We ran BEEF-vdW on TaB12 (Fm-3m) and found that its lowest q = 0 optical phonon frequency ν_opt (minus sign if imaginary) is 65.67 cm-1.

We ran MACE-MPA-0 (machine-learned potential) on CaGeAs2 (I-42d, no. 122) and found that its lowest q = 0 optical phonon frequency ν_opt (minus sign if imaginary) is 65.04 cm-1.

When TaMnPd6 (P4/mmm, no. 123) is calculated with PET-OMat-S (machine-learned potential), the lowest q = 0 optical phonon frequency ν_opt (minus sign if imaginary) is 103.7 cm-1.

We ran EAM (force field) on Mo4Ag (I4/m, no. 87) and found that its lowest q = 0 optical phonon frequency ν_opt (minus sign if imaginary) is 148.1 cm-1.

When MgV2O4 (R3m, no. 160) is calculated with PET-OMat-S (machine-learned potential) (remark: not the ground state), the lowest q = 0 optical phonon frequency ν_opt (minus sign if imaginary) is 158.4 cm-1.

We ran PET-OMAD-S (machine-learned potential) on Nb2In (I4/mmm, no. 139) and found that its lowest q = 0 optical phonon frequency ν_opt (minus sign if imaginary) is 149.6 cm-1.

We ran DFT-HSE06 on MgZnLa2In2 (Immm) and found that its lowest q = 0 optical phonon frequency ν_opt (minus sign if imaginary) is 48.50 cm-1.

When Na2SrCdSb2 (P-4m2, no. 115) is calculated with DFT-PBEsol, the lowest q = 0 optical phonon frequency ν_opt (minus sign if imaginary) is 40.14 cm-1.

When ordered MoS0.5Se1.5 (P3m1, no. 156) (+1.5% biaxial strain in the (0001) plane) is calculated with PET-OMat-S+D3(BJ) (machine-learned potential), the lowest q = 0 optical phonon frequency ν_opt (minus sign if imaginary) is 26.07 cm-1.

We ran PET-OMAD-S (machine-learned potential) on ordered Ti0.25Zr0.75S1.5Se0.5 (R-3m, no. 166) and found that its lowest q = 0 optical phonon frequency ν_opt (minus sign if imaginary) is 64.26 cm-1.

When C10CdMn2O10 (P-1, no. 2) is calculated with rVV10, the lowest q = 0 optical phonon frequency ν_opt (minus sign if imaginary) is 48.83 cm-1.

We ran rVV10 on C32H16O6 (P21/c) and found that its lowest q = 0 optical phonon frequency ν_opt (minus sign if imaginary) is 11.14 cm-1.